Simulation summary

Crystal, Symmetry, Method, Electron effective mass m* [m_0]
In2TlRbCl4, "P2/m, monoclinic", mBEEF, 0.48
Cd4TeS2Se, "Cm, monoclinic", OFR2, 0.10